A platinum antisite on the magnesium site in monoclinic Pt3Mg2O8 [C2/m, monoclinic] was studied in r²SCAN with HSE06 band edges, where its unpaired electrons (charge +2) equals 0.00, its unpaired electrons (charge +1) equals 1, its unpaired electrons (charge 0) equals 0.00, its unpaired electrons (charge -2) equals 0.00, its unpaired electrons (charge -3) equals 1 and its unpaired electrons (charge -4) equals 0.00.

Al on Ge's site in GeAs2O4 [P21/c] was studied in r²SCAN with HSE06 band edges, where its unpaired electrons (charge +1) equals 0.00 and its unpaired electrons (charge 0) equals 1.

Within r²SCAN with HSE06 band edges, a titanium dopant on a niobium site in cubic NbInBa2O6 [Fm-3m, cubic] (remark: further charges may be stable) is found to have a unpaired electrons (charge +1) of 0.00, a unpaired electrons (charge 0) of 1 and a unpaired electrons (charge -1) of 0.00.

F on O's site in CaAu2O4 [I41/a] was studied in r²SCAN with HSE06 band edges (remark: further charges may be stable), where its unpaired electrons (charge +1) equals 0.00, its unpaired electrons (charge 0) equals 1 and its unpaired electrons (charge -1) equals 0.00.

Within r²SCAN with HSE06 band edges, a silicon dopant on a gallium site in brownmillerite GaScSr2O5 is found to have a unpaired electrons (charge +1) of 0.00 and a unpaired electrons (charge 0) of 1.

Within r²SCAN+rVV10 with HSE06 band edges, a selenium vacancy defect in olivine-type Ca2SiSe4 (site 8d at 0.17 0.54 0.26) (remark: further charges may be stable) is found to have a unpaired electrons (charge +2) of 0.00, a unpaired electrons (charge +1) of 1 and a unpaired electrons (charge 0) of 0.00.

Within r²SCAN with HSE06 band edges, a magnesium dopant on a lanthanum site in orthorhombic GaLaSr2O5 [Fmmm, orthorhombic] is found to have a unpaired electrons (charge +1) of 0.00, a unpaired electrons (charge 0) of 1 and a unpaired electrons (charge -1) of 0.00.

Within r²SCAN with HSE06 band edges, a lithium dopant on a cadmium site in orthorhombic ZnCd2O3 [Imm2, orthorhombic] (remark: further charges may be stable) is found to have a unpaired electrons (charge 0) of 1 and a unpaired electrons (charge -1) of 0.00.

An oxygen dopant on a fluorine site in rhombohedral CaSrF4 [R-3m, rhombohedral] (site 6c at 0 0 0.38) was studied in r²SCAN with HSE06 band edges, where its unpaired electrons (charge +2) equals 1, its unpaired electrons (charge +1) equals 0.00, its unpaired electrons (charge 0) equals 1 and its unpaired electrons (charge -1) equals 0.00.

B vacancy in Ag2InBSe4 [I-4] was studied in r²SCAN with HSE06 band edges (remark: further charges may be stable), where its unpaired electrons (charge +1) equals 0.00, its unpaired electrons (charge 0) equals 1, its unpaired electrons (charge -1) equals 2, its unpaired electrons (charge -2) equals 1 and its unpaired electrons (charge -3) equals 0.00.

Within r²SCAN+rVV10 with HSE06 band edges, a carbon dopant on a bismuth site in monoclinic BiCa2F [P21/c, monoclinic] (remark: further charges may be stable) is found to have a unpaired electrons (charge 0) of 1 and a unpaired electrons (charge -1) of 0.00.

Within r²SCAN with HSE06 band edges, N on Mo's site in Mg3MoN4 [Pmn21] is found to have a unpaired electrons (charge +3) of 0.00, a unpaired electrons (charge +2) of 1, a unpaired electrons (charge +1) of 0.00, a unpaired electrons (charge 0) of 1 and a unpaired electrons (charge -1) of 0.00.

A native oxygen interstitial in monoclinic MgBi2O4 [C2/m, monoclinic] was studied in r²SCAN with HSE06 band edges, where its unpaired electrons (charge +4) equals 0.00, its unpaired electrons (charge +3) equals 1, its unpaired electrons (charge +2) equals 0.00, its unpaired electrons (charge 0) equals 0.00, its unpaired electrons (charge -1) equals 1 and its unpaired electrons (charge -2) equals 0.00.

Within r²SCAN with HSE06 band edges, a carbon dopant on a nitrogen site in rhombohedral ThNF [R-3m, rhombohedral] is found to have a unpaired electrons (charge +1) of 2, a unpaired electrons (charge 0) of 1 and a unpaired electrons (charge -1) of 0.00.

A molybdenum vacancy defect in layered hexagonal MoMgN2 was studied in r²SCAN with HSE06 band edges (remark: further charges may be stable), where its unpaired electrons (charge -1) equals 1, its unpaired electrons (charge -2) equals 2 and its unpaired electrons (charge -3) equals 1.

Within r²SCAN with HSE06 band edges, a nitrogen dopant on an oxygen site in orthorhombic BiYO3 [Pnma, orthorhombic] (site 8d at 0.18 0.57 0.66) is found to have a unpaired electrons (charge +3) of 0.00, a unpaired electrons (charge +2) of 1, a unpaired electrons (charge +1) of 0.00, a unpaired electrons (charge 0) of 1 and a unpaired electrons (charge -1) of 0.00.